DFT results

| Crystal | System | Method | Remark | Result |
|---|---|---|---|---|
| activated complex in the gas-phase protolytic reaction between MoF5 and HCOOH that yields Mo(HCOO)F4 and HF | on the doublet potential energy surface | ωB97X-D3(BJ) | - | abs(ν_imag) 84 1/cm; Hirshfeld charge of the first reactant fragment 0.03 e; spin density summed over the first reactant's atoms 0.96 |
| activated complex in the gas-phase protolytic reaction between RuH(O)F3 and H2 that yields RuH2(O)F2 and HF | on the singlet potential energy surface | ωB97X-D3(BJ) | - | abs(ν_imag) 1012 1/cm; length of the additional Ru-H bond between the two reactants 1.88 angstrom; MBO of the extra Ru–H bond between the two reactants 0.22; Hirshfeld charge of the first reactant fragment -0.08 e |
| transition state of the gas-phase silylation Co(tmeda)Cl2 + SiHCl3 → Co(SiCl3)(tmeda)Cl + HCl | quartet path; tmeda: tetramethylethylenediamine | ωB97X-D3(BJ) | - | abs(ν_imag) 70 1/cm; Hirshfeld charge of the first reactant fragment 0.26 e; spin density summed over the first reactant's atoms 2.89 |
| transition state of the gas-phase ligand exchange TiCpCl3 + Al(CH3)3 → Ti(CH3)Cl3 + Al(CH3)2Cp | singlet PES, step 2/2 | ωB97X-D3(BJ) | - | abs(ν_imag) 60 1/cm; Hirshfeld charge of the first reactant fragment -0.11 e |
| the transition state of the gas-phase addition MoO2(acac)2 + BH3 → MoH(O)(BH2O)(acac)2 | singlet path, step 1 of 2; acac: acetylacetonate | ωB97X-D3(BJ) | - | abs(ν_imag) 249 1/cm; length of the additional Mo-B bond between the two reactants 2.72 angstrom; MBO of the extra Mo–B bond between the two reactants 0.14; Hirshfeld charge of the first reactant fragment 0.33 e |
| activated complex in the gas-phase protolytic reaction between Ta(OH)Br4 and H2O that yields Ta(OH)2Br3 and HBr | on the singlet potential energy surface | ωB97X-D3(BJ) | - | abs(ν_imag) 498 1/cm; Hirshfeld charge of the first reactant fragment 0.01 e |
| transition structure for formation of ReClF5 and BCl2F via gas-phase ligand exchange of ReF6 with BCl3 | doublet path, step 2 of 2 | ωB97X-D3(BJ) | - | abs(ν_imag) 126 1/cm; Hirshfeld charge of the first reactant fragment 0.04 e; spin density summed over the first reactant's atoms 0.98 |
| the transition state of the gas-phase ligand exchange AlH(CH3)2 + SiH4 → AlH2(CH3) + SiH3CH3 | singlet path | ωB97X-D3(BJ) | - | abs(ν_imag) 371 1/cm; length of the additional Al-Si bond between the two reactants 2.61 angstrom; MBO of the extra Al–Si bond between the two reactants 0.33; Hirshfeld charge of the first reactant fragment 0.03 e |
| transition state of the gas-phase oxidative addition Rh(Me-amd)(CO)2 + H2O → RhH(Me-amd)(OH)(CO)2 | singlet path; Me-amd: N,N'-dimethylacetamidinate | ωB97X-D3(BJ) | - | abs(ν_imag) 1223 1/cm; Hirshfeld charge of the first reactant fragment 0.19 e |
| activated complex in the gas-phase protolytic reaction between GeCl2(OCH3)2 and CH3OH that yields GeCl(OCH3)3 and HCl | on the singlet potential energy surface | ωB97X-D3(BJ) | - | abs(ν_imag) 190 1/cm; Hirshfeld charge of the first reactant fragment -0.19 e |
| transition structure for formation of Mo(CH3)3F3 and Al(CH3)2F via gas-phase ligand exchange of Mo(CH3)2F4 with Al(CH3)3 | on the singlet potential energy surface | ωB97X-D3(BJ) | - | abs(ν_imag) 175 1/cm; Hirshfeld charge of the first reactant fragment 0.21 e |
| transition state for the oxidative addition reaction Ru(C6H6) + CH4 → RuH(C6H6)(CH3) in the gas phase | singlet PES, step 2/2 | ωB97X-D3(BJ) | spin-contaminated | abs(ν_imag) 803 1/cm; Hirshfeld charge of the first reactant fragment 0.07 e; magnitude of the net spin population on the first reactant's atoms 0.02 |
| transition state of the gas-phase ligand exchange Pt(CH3)2(cod) + SiH3N(CH3)2 → Pt(N(CH3)2)(CH3)(cod) + SiH3CH3 | singlet path; cod: 1,5-cyclooctadiene | ωB97X-D3(BJ) | - | abs(ν_imag) 142 1/cm; Hirshfeld charge of the first reactant fragment 0.22 e |
| transition state of the gas-phase protolysis TaCp(CO)4 + PH3 → Ta(PH2)(CO)4 + CpH | on the singlet potential energy surface | ωB97X-D3(BJ) | - | abs(ν_imag) 1112 1/cm; Hirshfeld charge of the first reactant fragment -0.02 e |
| third transition state in the aqueous cleavage of the Si-O bond of Si(OH)3-OGa(OH)2(H2O) (a cluster model of a silicate of Ga) by acid hydrolysis with H3O⁺ | 3 further explicit waters, etchant at 1 mol/L, associative path; at this point: Si-O breaks | B3LYP-D4/C-PCM | - | magnitude of the unstable-mode frequency 112 1/cm |
| activated complex in the gas-phase protolytic reaction between TaHCl4 and H2 that yields TaH2Cl3 and HCl | on the singlet potential energy surface | ωB97X-D3(BJ) | - | abs(ν_imag) 344 1/cm; length of the additional Ta-H bond between the two reactants 2.24 angstrom; MBO of the extra Ta–H bond between the two reactants 0.13; Hirshfeld charge of the first reactant fragment -0.02 e |